Calculated properties

An O atom (bonded to 2 Ga and 1 Zn; 2.71 Å from the defect) at an O vacancy holding two H (charge +2; as one H on metal and a hydroxyl; the missing O was bonded to 2 Ga and 1 Zn; nearest metals Ga at 1.7 Å, Ga at 1.9 Å, In at 4.0 Å, Ga at 4.0 Å and Zn at 4.2 Å) in underdense amorphous InGaZnO4 of density 5.24 g/cm³ was studied in r2SCAN meta-GGA (remark: such values missed their lab check; a learned potential made the glass), where its quadrupole coupling C_Q of ¹⁷O equals 4.64 MHz and its field-gradient asymmetry η equals 0.80. An O atom (bonded to 4 In at 2.12 to 2.29 Å) in amorphous indium gallium zinc oxide with an atomic ratio of In:Ga:Zn = 3:1:1 (quenched, defect-free, sample ID 3) was studied in r2SCAN meta-GGA (remark: such values missed their lab check; a learned potential made the glass), where its quadrupole coupling C_Q of ¹⁷O equals 2.89 MHz and its field-gradient asymmetry η equals 0.57.